DFT results

formula	symmetry	system	method	result
Hf4Co7Ge6 (hafnium cobalt germanide)	Im-3m, no. 229	+2.4% biaxial strain in (110), no Poisson relaxation	PET-OMat-S (machine-learned potential)	strain energy 19.78 meV atom⁻¹; mean in-plane normal stress in the tension-positive convention 8.719 GPa
MnGeO3 ilmenite	-	under uniaxial strain of +2% in the [0001] direction	rigid-ion Morse (force field)	strain energy 3.014 meV atom⁻¹; σ (uniaxial, tension positive) 4.557 GPa
V2W3N5	P-6m2	+1.2% uniaxial strain along [0001]	PET-MAD-S 1.6 (machine-learned potential)	strain energy 2.460 meV atom⁻¹; σ (uniaxial, tension positive) 7.063 GPa
CdZnCl2Br2	Cm, no. 8	+3% biaxial strain in (100), no Poisson relaxation	PET-MAD-S 1.6+D3(BJ) (machine-learned potential)	strain energy 11.73 meV atom⁻¹; mean in-plane normal stress in the tension-positive convention 2.380 GPa
La-Co-Cu compound La2Co3Cu3	Pmmm, no. 47	+1.2% isotropic strain within the (001) plane	LDA	strain energy 1.243 meV atom⁻¹
Cu2WS4	-	sheet, +2% biaxial strain in its plane	PBEsol	strain energy 6.113 meV atom⁻¹; mean in-plane 2D stress (positive = tensile) 1.219 N/m
NbZr3N4 (niobium zirconium nitride)	Cmmm, no. 65	[001], [100] shear strain component = +4.5%	PET-OMAD-S (machine-learned potential)	strain energy 16.05 meV atom⁻¹; tangential stress 10.03 GPa
ZrTi7N8 (zirconium titanium nitride)	P2/m, no. 10	under uniaxial strain of +1.2% in the [001] direction	MACE-MPA-0 (machine-learned potential)	strain energy 1.406 meV atom⁻¹; σ (uniaxial, tension positive) 3.783 GPa
RbCeOSe	Pmm2	+1.2% biaxial strain in the (001) plane	SevenNet-l3i5 (machine-learned potential)	strain energy 1.598 meV atom⁻¹; mean in-plane normal stress in the tension-positive convention 0.639 GPa
Ga2AlN3	Immm	-1% uniaxial strain along [001]	CHGNet 0.3.0 (machine-learned potential)	strain energy 0.453 meV atom⁻¹; σ (uniaxial, tension positive) -1.368 GPa
anatase-type SnO2	I41/amd	-3% uniaxial strain along [110]	PBE	strain energy 3.884 meV atom⁻¹; σ (uniaxial, tension positive) -2.781 GPa
WTeMo2O12	I4mm, no. 107	+1% isotropic strain within the (001) plane	PBE	strain energy 4.147 meV atom⁻¹; mean in-plane normal stress in the tension-positive convention 5.013 GPa
HgCr2S4 (mercury chromium sulfide)	Fd-3m, no. 227	-3% [110] uniaxial strain, lateral dimensions fixed	PET-OMat-S (machine-learned potential)	strain energy 7.122 meV atom⁻¹; σ (uniaxial, tension positive) -3.991 GPa
PbSiP2	R3m, no. 160	+1.6% isotropic strain within the (0001) plane	optB88-vdW	strain energy 4.839 meV atom⁻¹; mean in-plane normal stress in the tension-positive convention 1.716 GPa
Mg3Al2O6 (magnesium aluminum oxide)	R3m, no. 160	+1.6% isotropic strain within the (0001) plane	rigid-ion Morse (force field)	strain energy 4.973 meV atom⁻¹; mean in-plane normal stress in the tension-positive convention 4.636 GPa
BaGa2As2	P21/c	-4.5% biaxial strain in the (010) plane	PET-OMAD-S (machine-learned potential)	strain energy 28.38 meV atom⁻¹; mean in-plane normal stress in the tension-positive convention -4.222 GPa